Simulation summary

With r2SCAN meta-GGA, we obtain for Ba2SnGe3 (Fmmm) a wavelength of the dip in reflectivity of 540 nm and a minimum reflectance of the dip of 37 %.